Computed values

| Compound | Symmetry | Method | Formation energy [eV per atom] |
|---|---|---|---|
| tetragonal TlKH2F4 | I422, #97 | r2SCAN+SOC | -2.10 |
| rhombohedral Lu4SiGe3O14 | R-3m, #166 | SevenNet-0 (machine-learned potential) | -2.81 |